1. orthorhombic ordered Cs$_{0.5}$Na$_{0.5}$Cl in Cmcm: DFT (PBEsol) lowest optical phonon at the zone centre (negative if imaginary) 33.69 cm⁻¹, mean electronic relative permittivity 2.648, long-wavelength refractive index (mean over directions) 1.627
2. dhcp aluminum, strained +0.75% in shear between [1$\bar{1}$00] and [11$\bar{2}$0]: DFT (PBE) lowest optical phonon at the zone centre (negative if imaginary) 79.68 cm⁻¹
3. CsO in Immm, +2% biaxial strain in the (100) plane: DFT (PBEsol) lowest optical phonon at the zone centre (negative if imaginary) 68.05 cm⁻¹, mean electronic relative permittivity 3.244, long-wavelength refractive index (mean over directions) 1.801
4. trigonal NbWCO in P3m1: PET-OMAD-S (machine-learned potential) lowest optical phonon at the zone centre (negative if imaginary) 79.25 cm⁻¹
5. tetragonal Mo$_{2}$P (dimolybdenum phosphide) in I4$_{1}$/amd: PET-OMat-S (machine-learned potential) lowest optical phonon at the zone centre (negative if imaginary) -108.7 cm⁻¹
6. rhombohedral SrAl$_{2}$SnO$_{6}$ in R32: SevenNet-0 (machine-learned potential) lowest optical phonon at the zone centre (negative if imaginary) -214.0 cm⁻¹
7. alpha-Zr in P63/mmc, +3.38% shear strain between [0001] and [1-100]: EAM (force field) lowest optical phonon at the zone centre (negative if imaginary) 88.32 cm⁻¹
8. orthorhombic ordered Zr$_{0.25}$Hf$_{0.75}$O$_{2}$ in C222: DFT (PBE) lowest optical phonon at the zone centre (negative if imaginary) 111.2 cm⁻¹, mean electronic relative permittivity 4.168, long-wavelength refractive index (mean over directions) 2.042
9. cubic TiNbRu$_{2}$ in Fm$\bar{3}$m: DFT (PBE) lowest optical phonon at the zone centre (negative if imaginary) 171.1 cm⁻¹
10. orthorhombic ordered In$_{0.5}$Al$_{0.5}$P$_{0.5}$Sb$_{0.5}$ in Pmm2, -1.2% uniaxial deformation along [001]: PET-OMat-S (machine-learned potential) lowest optical phonon at the zone centre (negative if imaginary) 65.27 cm⁻¹
11. tetragonal Y$_{2}$AsPO$_{8}$ in I$\bar{4}$2d: MACE-MPA-0 (machine-learned potential) lowest optical phonon at the zone centre (negative if imaginary) 35.00 cm⁻¹
12. monoclinic RhCuAl$_{2}$ in P2/m: DFT (PBE) lowest optical phonon at the zone centre (negative if imaginary) 116.7 cm⁻¹
13. Sn6SSe5 in C2/m: PET-OMat-S (machine-learned potential) lowest optical phonon at the zone centre (negative if imaginary) -49.39 cm⁻¹
14. tetragonal ZnGeSe$_{2}$ in P4mm: rVV10 lowest optical phonon at the zone centre (negative if imaginary) -40.72 cm⁻¹
15. monoclinic Nb$_{3}$CN$_{2}$ in C2/m: DFT (PBE) lowest optical phonon at the zone centre (negative if imaginary) 100.9 cm⁻¹
16. L10 NiFe in P4/mmm: SevenNet-0 (machine-learned potential) lowest optical phonon at the zone centre (negative if imaginary) 172.8 cm⁻¹
17. triclinic PbGeSi$_{2}$N$_{4}$O$_{2}$ in P1: MACE-MPA-0 (machine-learned potential) lowest optical phonon at the zone centre (negative if imaginary) 100.2 cm⁻¹
18. orthorhombic ordered SnS$_{0.5}$Se$_{0.5}$ in Pmmn: DFT (PBEsol) lowest optical phonon at the zone centre (negative if imaginary) -55.96 cm⁻¹
19. tetragonal ordered Ga$_{0.5}$Al$_{0.5}$P in P$\bar{4}$m2, -0.8% uniaxial deformation along [100]: DFT (PBE) lowest optical phonon at the zone centre (negative if imaginary) 121.2 cm⁻¹, mean electronic relative permittivity 9.316, long-wavelength refractive index (mean over directions) 3.052
20. hexagonal CsZnBr$_{3}$ in P6$_{3}$/mmc: DFT (PBEsol) lowest optical phonon at the zone centre (negative if imaginary) 32.45 cm⁻¹
21. tetragonal Ba$_{2}$IrO$_{4}$ in I4/mmm, +1.5% uniaxial deformation along [100]: MACE-MPA-0 (machine-learned potential) lowest optical phonon at the zone centre (negative if imaginary) 76.71 cm⁻¹
22. orthorhombic ordered Ta$_{0.5}$Nb$_{0.5}$Sb in Imm2: DFT-LDA lowest optical phonon at the zone centre (negative if imaginary) 107.5 cm⁻¹
23. In2SeS, sheet: SevenNet-0 (machine-learned potential) lowest optical phonon at the zone centre (negative if imaginary) 17.71 cm⁻¹
24. 2H delafossite copper aluminum oxide: PBE+D3(BJ)+U lowest optical phonon at the zone centre (negative if imaginary) 60.99 cm⁻¹
25. α-mercury sulfide, -2% biaxial strain parallel to (0001): PET-OMat-S+D3(BJ) (machine-learned potential) lowest optical phonon at the zone centre (negative if imaginary) 37.14 cm⁻¹
26. rhombohedral La$_{2}$PbTiO$_{6}$ in R$\bar{3}$: PBE+U lowest optical phonon at the zone centre (negative if imaginary) 74.43 cm⁻¹
27. tetragonal Bi$_{2}$Pd in I4/mmm, -1.2% uniaxial deformation along [110]: DFT-LDA lowest optical phonon at the zone centre (negative if imaginary) 41.86 cm⁻¹
28. trigonal Sn$_{3}$S$_{2}$Te in P$\bar{3}$m1: DFT-LDA lowest optical phonon at the zone centre (negative if imaginary) -49.71 cm⁻¹
29. tetragonal CaPd$_{2}$As$_{2}$ in I4/mmm, -4.5% biaxial strain parallel to (001): PET-OMat-S (machine-learned potential) lowest optical phonon at the zone centre (negative if imaginary) 56.29 cm⁻¹
30. monoclinic ordered Hf$_{0.5}$Ti$_{0.5}$VO$_{4}$ in P2: PET-OMat-S (machine-learned potential) lowest optical phonon at the zone centre (negative if imaginary) -509.9 cm⁻¹
31. Fe5Co2MnNi2 in P4/mmm: PET-OMat-S (machine-learned potential) lowest optical phonon at the zone centre (negative if imaginary) 85.78 cm⁻¹
32. gamma-titanium aluminide, +2% uniaxial deformation along [100]: MACE-MPA-0 (machine-learned potential) lowest optical phonon at the zone centre (negative if imaginary) 230.2 cm⁻¹